1. Ru3Mo2Si3Ge2 in No. 10, neutral vacancy on the Ru sublattice (next to 2 Ge, 2 Mo, 4 Ru and 6 Si), relative to the pure elements, supercell of 30 atoms: vdW-DF3-opt2 (remark: doubtful: it includes the strain energy of another functional's geometry) defect formation energy 1.8 eV
2. InAu in No. 11, neutral Au-on-In antisite, 24-atom cell, Au-rich growth conditions: PBEsol (remark: doubtful: it relaxed to a cell whose proportions differ from the given one's by over 8%) defect formation energy 0.4 eV
3. Au3Ir2Hf3 in No. 189, neutral vacancy on the Ir sublattice, relative to the pure elements, supercell of 24 atoms: r2SCAN+D3(BJ) (remark: doubtful) defect formation energy 2.1 eV
4. Ti3NbO8 in No. 8, neutral vacancy on the O sublattice (site 3 of 8), relative to the pure elements, supercell of 36 atoms: r2SCAN+D3(BJ)-ATM defect formation energy 5.7 eV
5. GaIn2ScO6 in No. 8, neutral native O interstitial, relative to the pure elements, supercell of 30 atoms: HSE06 (remark: doubtful: it includes the strain energy of another functional's geometry) defect formation energy 1.5 eV
6. Mg2CdZn5O8 in R3m, neutral Mg-on-Zn antisite (site 2 of 5), 48-atom cell, from the pure elements: r2SCAN defect formation energy -2.4 eV
7. Ta3HfC4 in No. 139, neutral vacancy on the Ta sublattice (site 2 of 2), relative to the pure elements, supercell of 32 atoms: r2SCAN defect formation energy 4.7 eV
8. Sc2PAs in P4/mmm, neutral H interstitial, 32-atom cell, from the pure elements: MACE-MPA-0 (machine-learned potential) defect formation energy 0.7 eV